Simulation summary

Calculations on Ag2YGaGeO6 (C2) (at 3 GPa) with HSE06 yield an electron effective mass of 0.46 m_0.
With vdW-DF-cx, we obtain for trigonal ZrIn2Cl6 (P-31m) (remark: doubtful) an electron effective mass of 1.90 m_0.
Calculations on trigonal Pt3Ti2ZrSi3 (P3m1) (ε_biax = +2% in the (0001) plane) with HLE16 yield an electron effective mass of 0.49 m_0.
With PBEsol, we obtain for GeTi4C4Sn (I-4) an electron effective mass of 1.27 m_0.
Calculations on hexagonal Ba3As2Bi (P-62m) with r2SCAN yield an electron effective mass of 0.31 m_0.
With HSE06+D3, we obtain for C8H10FNO (P-1) an electron effective mass of 3.32 m_0.
With rVV10, we obtain for rhombohedral CS14 (R-3m) (at p = 6 GPa) an electron effective mass of 0.53 m_0.
Calculations on hemusite (MoSnCu6S8) (+3.6% shear, axes [110] and [001]) with PBEsol yield an electron effective mass of 0.15 m_0.
Calculations on orthorhombic beryllium silicon nitride (Pna21) (ε_biax = -0.75% in the (001) plane) with rSCAN yield an electron effective mass of 0.47 m_0.
With HSE06, we obtain for rhombohedral nickel monoxide (R-3m) an electron effective mass of 0.98 m_0.
With HSE06, we obtain for orthorhombic Ga2CaSe2Te2 (Cccm) (ε_biax = +2.4% in the (001) plane) an electron effective mass of 0.35 m_0.
Calculations on trigonal TaLaN2O (P3221) with HSEsol yield an electron effective mass of 0.34 m_0.
Calculations on KIn3I4 (Cmmm) with r2SCAN-L (remark: doubtful) yield an electron effective mass of 0.33 m_0.
Calculations on C5H7N11O6 (P-1) (at 0.5 GPa) with optB88-vdW (remark: doubtful) yield an electron effective mass of 4.18 m_0.
Calculations on rhombohedral NaBrF2 (R-3m) (at p = 10 GPa) with r2SCAN yield an electron effective mass of 0.75 m_0.
With HSE06+D3(BJ), we obtain for C6H2B2Cl2Se4 (P-1) an electron effective mass of 1.26 m_0.
With HSE06, we obtain for tetragonal TaScN2O (P4mm) an electron effective mass of 0.33 m_0.
Calculations on monoclinic PSN (C2/m) with PBEsol (remark: doubtful) yield an electron effective mass of 0.32 m_0.
Calculations on orthorhombic Sn2PbBaO6 (Pmm2) (ε_biax = -1.5% in the (010) plane) with r2SCAN yield an electron effective mass of 0.26 m_0.
Calculations on cubic AlTlCs2Cl6 (Fm-3m) (+1.5% biaxial strain parallel to (111), zero out-of-plane strain) with PBEsol (remark: doubtful) yield an electron effective mass of 0.44 m_0.
With LAK, we obtain for orthorhombic SnPb4Se2Te3 (Imm2) (ε_biax = +4.5% in the (010) plane) an electron effective mass of 0.24 m_0.
With HSE06+D3, we obtain for CSe2 (P42/mnm) (+1.5% shear strain between [110] and [001]) an electron effective mass of 1.23 m_0.
With PBEsol+D3, we obtain for orthorhombic R-12 (Fdd2) (at p = 4 GPa) an electron effective mass of 2.46 m_0.
Calculations on monoclinic CdCs2AsH (P21/m) with HSE06 yield an electron effective mass of 0.38 m_0.
Calculations on monoclinic Ti2P2O9 (P21/c) (+1.6% uniaxial deformation along [010], cell otherwise fixed) with HSE06 (remark: doubtful) yield an electron effective mass of 5.85 m_0.
Calculations on monoclinic C10H6Ga2F4N4 (C2/m) (+3% uniaxial deformation along [001], cell otherwise fixed) with r2SCAN+D3(BJ) yield an electron effective mass of 3.60 m_0.
Calculations on rhombohedral ordered Mg0.2Cd0.4Hg0.4S (R3m) (at p = 4 GPa) with revTPSS yield an electron effective mass of 0.10 m_0.
With LAK, we obtain for orthorhombic SnZrBa2S6 (Pmn21) an electron effective mass of 0.47 m_0.
Calculations on MgZn2Cl6 (C2/m) (-2.25% biaxial strain in the (001) plane, other dimensions held) with HSE06 yield an electron effective mass of 0.41 m_0.
With PBEsol, we obtain for Ga4Al3P2As5 (Imm2) an electron effective mass of 0.13 m_0.
With r2SCAN, we obtain for LaSc3O6 (Imm2) (+1% biaxial strain in the (010) plane, other dimensions held) an electron effective mass of 2.08 m_0.
Calculations on orthorhombic ordered MgS0.25Se0.75 (Amm2) (+3.6% biaxial strain parallel to (001), zero out-of-plane strain) with r2SCAN yield an electron effective mass of 0.23 m_0.